r2SCAN+rVV10 on rescaled PBEsol geometries run on hexagonal Co (cobalt metal) (P6₃/mmc, hexagonal), (0001) cleavage through a layer of substitutional Ru on Co sites, 4.78 Ru atoms/nm² (1 per 4 primitive surface cells), charge-neutral supercell, cleaved between atomic layers 1.98 Å apart (remark: not checked against measurements) finished: Griffith work of fracture after relaxation (both fracture surfaces together) = 5.03 J m⁻²